DFT results

Ir3 Se2 Te4 [C2/m, monoclinic]; N12; atomic volume 22 A^3/atom
Bi1 In1 Te1 [Pnma, orthorhombic], Sb_Te defect, Sb doping level: 12.5%; TASK (remark: doubtful); total magnetic moment per cell 0.333 μB; maximum atom-resolved spin moment 0.057 μB
Ag2 Ca1 Se2 [P-3m1, trigonal], (11-20) face, 6.4 Å thin film; HSE06; ionization potential 5.2 eV
L21 TiCu₂Al, Nb_Cu defect, 1 of 16 replaced; rev-vdW-DF2; electronic density of states near the Fermi level (within about 0.4 eV) 0.502 states/eV per atom
Mo2 Rh1 Ta3 [P4/mmm, tetragonal], Fe_Mo defect, 1 of 8 replaced; r2SCAN; length of lattice vector a 3.208 angstrom; c 9.500 angstrom; mean dopant–neighbour distance over the 14 closest atoms 2.936 angstrom; relative change in volume per atom -1.093 %
Hg3 Mg1 Te4 [R3m, rhombohedral], (11-20) face, 9.2 Å thin film; HSE06; conduction band minimum below the vacuum level 3.9 eV
As1 Ge1 P1 Zn1 [Cc, monoclinic], (010) face, 7.8 Å thin film; HSE06; computed band-gap energy 1.3 eV
CrSnO4 [I-4m2], (100) surface, 7.6 Å film; BEEF-vdW (remark: doubtful: it includes the strain energy of another functional's geometry); surface energy σ 0.7 J/m2
Co2Pt [I41/amd], (001) surface, 16.4 Å film; PBEsol; mean nearest-neighbour (NN) spacing 2.503 angstrom; film thickness measured between the outermost atomic centers 14.51 angstrom; min. internuclear distance 2.423 angstrom
Pt2 S3 Se3 Ta1 [Cm, monoclinic]; HSE06+D3(BJ); electronic density of states near the Fermi level (within about 0.2 eV) 0.374 states/eV per atom
Ag6 Co2 Ti3 Zr5 [I4mm, tetragonal]; r2SCAN; computed band-gap energy 0.0 eV
Ag1 O3 Pd1 [Cmmm, orthorhombic], Ag_Pd⁰ defect, 30-atom cell, chemical potentials of the pure elements; PBEsol; formation energy E_f 1.7 eV
Al6 O12 S1 Sr4 [I-43m, cubic], Ge_Al defect, 1 of 12 replaced; HSE06 (remark: doubtful: it includes the strain energy of another functional's geometry); energy of substitution 6.0 eV
Mo1 S2 Se2 Ta1 [P2/m, monoclinic]; HSE06+D3(BJ) (remark: doubtful: it includes the strain energy of another functional's geometry); enthalpy of formation -1.0 eV per atom
F6 Pb1 Re1 [R-3, rhombohedral], Fᵢ⁰ defect, 32-atom cell, chemical potentials of the pure elements; r2SCAN (remark: doubtful); formation energy E_f -2.4 eV
P1 Sb2 Y3 [I4/mmm, tetragonal]; LDA (remark: doubtful: it includes the strain energy of another functional's geometry); enthalpy of formation -1.3 eV per atom
Hf3Zr3CN5 [Pmm2], As substituting for N (site 3 of 5), 1 in 10; HISS; electronic density of states near the Fermi level (within about 0.4 eV) 0.223 states/eV per atom
Ga1 In3 S2 Se2 [P3m1, trigonal], Zn_In defect (site 4 of 6), 1 of 18 replaced; r2SCAN+D3(BJ); length of lattice vector a 3.874 angstrom; c 32.47 angstrom; mean dopant–neighbour distance over the 4 closest atoms 2.417 angstrom; relative change in volume per atom -1.270 %
Mo3 Se7 Te1 W1 [Pm, monoclinic], W_Mo⁰ defect (next to 6 Se), 24-atom cell, chemical potentials of the pure elements; HSE06 (remark: doubtful: it includes the strain energy of another functional's geometry); formation energy E_f 0.4 eV
CsCdCl2Br [P4/mmm], neutral Br vacancy, 40-atom cell; PBEsol; computed widest band gap in the vicinity of the Fermi level 1.276 eV; computed E_LUMO − E_HOMO 0.000 eV
Ga3 Rh1 Sn2 Y3 [P-62m, hexagonal], (10-10) face, 12.4 Å thin film; r2SCAN; mean nearest-neighbour (NN) spacing 2.754 angstrom; film thickness measured between the outermost atomic centers 10.74 angstrom; min. internuclear distance 2.595 angstrom
Au1 Ru2 Y3 [P4/mmm, tetragonal], (110) face, 4.8 Å thin film; HSE06; E_vac − E_F 2.9 eV
Ag1 Na1 Rb1 Sb1 [P2₁/m, monoclinic], Rbᵢ⁰ defect, periodic cell with 32 atoms; PBEsol+D3; computed widest band gap in the vicinity of the Fermi level 0.659 eV; computed E_LUMO − E_HOMO 0.000 eV
Ni2 Pd13 [P-1, triclinic]; PBEsol; electronic density of states near the Fermi level (within about 0.4 eV) 1.562 states/eV per atom; spin polarization P close to the Fermi level -31.30 %; maximum atom-resolved spin moment 0.980 μB